Computed values

Calculations on initially bare tetragonal SrTiO3(001), TiO2-ended, after replacing 7.4 O per nm² by S (1.21 nm² cell) with r²SCAN+rVV10 (remark: a rebuilt layer, which a real surface needn't reach) yield a mean Bader charge per added sulfur atom bonded to 2 Ti of -0.97 e and an average S-Ti distance for added S with 2 bonded Ti neighbors of 2.328 Å.
Calculations on the initially bare monoclinic WO$_3$ (001) surface at a HCl coverage of 1.8 nm⁻² (1.08 nm² cell) with r²SCAN+rVV10 yield a mean Bader charge per added hydrogen atom bonded to 1 O of 0.64 e and an average H-O distance for added H with 1 bonded O neighbors of 0.978 Å.
With r²SCAN+rVV10, we obtain for reconstructed SiO$_2$ (α-cristobalite) (101) with NH$_2$, after replacing 0.6 NH$_2$ per nm² by F (1.63 nm² cell) (remark: the surface is metastable, as it has a lower form) a mean Bader charge per added fluorine atom bonded to 1 Si of -0.87 e and an average F-Si distance for added F with 1 bonded Si neighbors of 1.583 Å.